Computed values

monoclinic AlGe3C3N in Pm, monoclinic; DFT (r2SCAN); cell volume per atom 12 A^3/atom
orthorhombic Sr4In3Ge in Pmm2, orthorhombic; DFT (r2SCAN); cell volume per atom 34 A^3/atom
Mn2ScO6 in P-31m; DFT (r2SCAN); cell volume per atom 10 A^3/atom
1T-ZrSe2 in P-3m1; optB86b-vdW; cell volume per atom 25 A^3/atom
tetragonal ordered ScIn0.75Al0.25 in P4/mmm, tetragonal; vdW-DF-cx; cell volume per atom 21 A^3/atom
tetragonal Li4WO5 in I4, tetragonal; DFT (r2SCAN); cell volume per atom 9 A^3/atom
orthorhombic CaTi2SnO6 in Amm2, orthorhombic; hybrid DFT (HSE06); cell volume per atom 13 A^3/atom
orthorhombic La2SnAs in Cmcm, orthorhombic; DFT (r2SCAN); cell volume per atom 31 A^3/atom
rhombohedral AlCrO3 in R-3, rhombohedral; r2SCAN+U; cell volume per atom 9 A^3/atom
Zn5Se4S in I-4; r2SCAN+rVV10; cell volume per atom 22 A^3/atom
quadruple perovskite PrCu3Mn4O12 in Im-3, cubic; DFT (r2SCAN); cell volume per atom 10 A^3/atom
orthorhombic CeNi in Cmcm, orthorhombic; DFT (r2SCAN); cell volume per atom 20 A^3/atom